Simulation summary

Crystal  System  Theory  Remark  Result
reaction Rh(acac)(cod)* + O* → Rh(acac)* + cyclo[CH(O)CH2CH2CHCHCH2CH2CH]* on Rh(211)  acac: acetylacetonate, cod: 1,5-cyclooctadiene  rev-vdW-DF2  this method puts whole depositions too far uphill  energy of reaction with all species adsorbed separately 0.16 eV
clean InP(110)  etch step (*Cl)(*PCl)InCl2 → the surface without it + InCl3(g) (InCl3 leaving; once the site has reacted with 3 Cl2), cell area 1.47 nm²  r²SCAN+rVV10  not checked against measurements  E$_{rxn}$ to the isolated products 1.67 eV; product desorption energy 1.67 eV
H/Ge(001)-(2×1)  reaction SiCl4(g) + H* → SiCl3* + HCl(g) (exchange with a surface group; the two bonds swap partners) at a surface Ge atom, surface supercell of 2.56 nm²  RPBE//r²SCAN+rVV10  not checked against measurements  overall reaction energy, from separated reactants to separated products 0.69 eV
H-terminated 4H-SiC(000$\bar{1}$), one H per top C atom  etch step (*Si)3CH + Cl(g) → (*Si)3C• + HCl(g) (Cl• taking H), cell area 0.98 nm²  RPBE//r²SCAN+rVV10  not checked against measurements; on the hexagonally stacked one of this polytype's two terraces; without the halogen atom's spin-orbit coupling  net reaction energy including product desorption, relative to the separated reactants -0.24 eV
otherwise bare Si(001)-(2×1) strained +3.0% in plane  reaction SiH3* → SiH2* + H* (decomposition of an adsorbed fragment; the group's H moves to a surface Si atom that is two bonds from its site) at the two atoms of one dimer (Si-SiH3 and Si-H), surface supercell of 2.51 nm²  RPBE//r²SCAN+rVV10  not checked against measurements; a bare dimer is flat rather than buckled in some state; on this stretched face a flat dimer may be lower  energy of reaction to the product, lowest-energy site found -0.54 eV
Si$_3$H$_8$* → SiH$_3$SiHSiH$_3$* + H* step on Si-terminated t-MoSi$_2$(112) at a C$_6$H$_6$ precoverage of 1.8 nm⁻²  A = 1.65 nm²  r²SCAN+rVV10//rev-vdW-DF2  not checked against measurements; an adsorbed state may be short-lived  energy of reaction with all species adsorbed separately -0.85 eV
the reaction Al(N(CH3)2)2(Cp)* → Al(N(CH3)2)2* + (Cp)* on Al/Cu-terminated η2-CuAl(001) (axes b < c < a)  -  RPBE//rev-vdW-DF2  this method puts whole depositions too far uphill; an adsorbate's ring lies on the surface, and has nearly left its metal  energy of reaction with all species adsorbed separately -0.59 eV
a-WO$_3$  reaction W-O + HCl → W-Cl + H-O of one molecule with one W-O bond, representative W–O bond, 1.69 Å long, attacked W 5-coordinated by O, leaving O 1-coordinated by W  r²SCAN+rVV10  this method missed its lab check on reaction energies; a learned potential made the glass; its cells are open ones, with large voids; the search is unsure in glasses with a metal; the attacked bond doesn't fully break  energy of the product minus that of the free molecule plus the empty glass -0.25 eV